Computed values

At the r2SCAN level, FeNi5 (space group Cmmm) shows a DOS near EF (about ±0.2 eV) of 0.691 states/eV per atom, a spin polarisation of the electronic states near the Fermi level of -58.96 % and a highest spin moment of any atom of 3.094 μ_B.
At the r2SCAN+rVV10 level, Zr₃CAs (space group Cmcm) shows a DOS near EF (about ±0.2 eV) of 0.384 states/eV per atom.
At the PBEsol level, a TaIr(001) slab (space group I4₁/amd) (slab thickness = 10.4 Å) shows a DOS near EF (about ±0.2 eV) of 0.904 states/eV per atom.
According to PBEsol, a Ca₄Ga₂N(101) slab (space group I4₁/amd) (slab thickness = 9.3 Å) has a DOS near EF (about ±0.2 eV) of 0.387 states/eV per atom.
According to HSE06, a Mg₂CuNiGe₂(010) slab (space group Ibam) (slab thickness = 6.2 Å) has a DOS near EF (about ±0.2 eV) of 0.529 states/eV per atom.
According to r2SCAN+SOC, the (100) surface of Rh2PtIn (space group I4/mmm) (6.0 Å film) has a DOS near EF (about ±0.2 eV) of 1.192 states/eV per atom.
At the LDA+SOC level, SrMnPdAs2 (space group I-4m2) shows a DOS near EF (about ±0.2 eV) of 0.556 states/eV per atom, a highest spin moment of any atom of 3.040 μ_B and a largest absolute orbital contribution to an atom's magnetic moment of 0.026 μ_B.
According to PBEsol, a (001) surface slab of ZrTi₃Nb₃ (around 15 Å in thickness, indices relative to the ordered structure's axes, outermost Zr exchanged for Sc) has a DOS near EF (about ±0.2 eV) of 1.451 states/eV per atom.
According to PBEsol, a FeCo₂(110) slab (space group C2/m) (slab thickness = 3.4 Å) has a DOS near EF (about ±0.2 eV) of 0.953 states/eV per atom, a spin polarisation of the electronic states near the Fermi level of -69.04 % and a highest spin moment of any atom of 2.936 μ_B.
At the PBEsol level, Ba₃IrO₆ (space group C2/m) (remark: not the ground state) shows a DOS near EF (about ±0.2 eV) of 0.330 states/eV per atom, a spin polarisation of the electronic states near the Fermi level of 73.76 % and a highest spin moment of any atom of 1.255 μ_B.
At the HSE06 level, Ti2MoSb (space group P4/mmm) shows a DOS near EF (about ±0.2 eV) of 0.505 states/eV per atom and a mean magnitude of the group velocity on the Fermi surface of 4.803 10⁵ m/s.
According to HSE06, the (100) surface of VCr2Mn (space group I4/mmm) (10.0 Å film) has a DOS near EF (about ±0.2 eV) of 0.467 states/eV per atom.
At the r2SCAN level, a MoFePtNi(100) slab (space group I-4m2) (slab thickness = 7.2 Å) (remark: doubtful) shows a DOS near EF (about ±0.2 eV) of 0.807 states/eV per atom, a spin polarisation of the electronic states near the Fermi level of -7.06 % and a highest spin moment of any atom of 3.215 μ_B.
According to BEEF-vdW, a Hf₄CuP(101) slab (space group P4/mcc) (slab thickness = 8.1 Å) has a DOS near EF (about ±0.2 eV) of 0.936 states/eV per atom.
According to mTASK, PdAg₄Zn₅ (space group P4/mmm) has a DOS near EF (about ±0.2 eV) of 0.263 states/eV per atom.
At the LDA level, a Sn₃Sb₂Se₆(10-10) slab (space group P-31m) (slab thickness = 12.1 Å) (remark: doubtful: the cell's symmetry or starting geometry may have kept it from a lower structure) shows a DOS near EF (about ±0.2 eV) of 0.219 states/eV per atom.
At the HSE06 level, a (10-10) film of Sc2Co3Al (about 9 Å thick (on the ordered crystal's own axes), with Ir for the outermost Co) shows a DOS near EF (about ±0.2 eV) of 0.373 states/eV per atom, a spin polarisation of the electronic states near the Fermi level of 26.24 % and a highest spin moment of any atom of 1.816 μ_B.
At the BEEF-vdW level, RbK₂PtO₄ (space group I-4m2) shows a DOS near EF (about ±0.2 eV) of 1.543 states/eV per atom.
According to optB88-vdW, the (010) surface of Sr2AgZn (space group Amm2) (4.5 Å film) has a DOS near EF (about ±0.2 eV) of 0.547 states/eV per atom.
At the PBEsol level, the (010) surface of Sc3TeSe (space group P21/m) (3.9 Å film) shows a DOS near EF (about ±0.2 eV) of 1.161 states/eV per atom.
At the r2SCAN+SOC level, a ZrAuCu(11-20) slab (space group P-6m2) (slab thickness = 11.2 Å) shows a DOS near EF (about ±0.2 eV) of 0.870 states/eV per atom.
At the BEEF-vdW level, Mg₃La₃PdIn₂ (space group P-62m) shows a DOS near EF (about ±0.2 eV) of 0.954 states/eV per atom.
At the HSE12 level, a RuRh₂Pd(11-20) slab (space group R-3m) (slab thickness = 8.0 Å) shows a DOS near EF (about ±0.2 eV) of 0.627 states/eV per atom.
At the PBEsol level, CrCdO6I (space group P312) (remark: not the ground state) shows a DOS near EF (about ±0.2 eV) of 0.334 states/eV per atom, a spin polarisation of the electronic states near the Fermi level of 88.89 %, a Voigt–Reuss–Hill shear modulus of 51.65 GPa, an isotropic Young's modulus in the Voigt–Reuss–Hill (VRH) scheme of 136.0 GPa, an elastic stiffness constant C11 of 264.6 GPa and an elastic stiffness constant C12 of 126.3 GPa.
According to PBEsol, the (110) surface of MgScRhPd (space group F-43m) (6.7 Å film) has a DOS near EF (about ±0.2 eV) of 0.494 states/eV per atom.
According to LDA, a MnAu₂Ga(110) slab (space group Fm-3m) (slab thickness = 8.9 Å) has a DOS near EF (about ±0.2 eV) of 0.518 states/eV per atom, a spin polarisation of the electronic states near the Fermi level of -24.25 % and a highest spin moment of any atom of 3.994 μ_B.
According to HSE06, W₃B₂ (space group P4/mbm) has a DOS near EF (about ±0.2 eV) of 0.338 states/eV per atom.
According to r2SCAN+SOC, the (010) surface of Sc5ZrP6 (space group C2/m) (11.1 Å film) has a DOS near EF (about ±0.2 eV) of 0.230 states/eV per atom.
According to AM05, the (100) surface of SrCa4Au2 (space group P21/m) (7.6 Å film) has a DOS near EF (about ±0.2 eV) of 0.698 states/eV per atom.
At the HISS+SOC level, a TiPtAu(110) slab (space group I4mm) (slab thickness = 7.1 Å) shows a DOS near EF (about ±0.2 eV) of 0.490 states/eV per atom.
At the PBEsol level, the (100) surface of InGaBSb3 (space group Imm2) (8.3 Å film) shows a DOS near EF (about ±0.2 eV) of 0.202 states/eV per atom.
According to vdW-DF2, a Ta₃W₂Ru(110) slab (space group P4/mmm) (slab thickness = 9.0 Å) has a DOS near EF (about ±0.2 eV) of 0.827 states/eV per atom.